First-principles data

According to r²SCAN, C2 Cr5 Se1 in P21 (remark: the magnetic order is undecided) has a magnetic moment of 0.01 μB/atom.
At the GGA-PBEsol level, C1 Mn2 Mo3 in R3 shows a magnetic moment of 0.08 μB/atom.
According to r2SCAN+rVV10, Co1 Ni2 P1 Zr1 in Pmmn (remark: the magnetic order is undecided) has a magnetic moment of 0.48 μB/atom.
At the r²SCAN level, Mg1 Ni5 Sc1 in R3m (remark: the magnetic order is undecided) shows a magnetic moment of 0.12 μB/atom.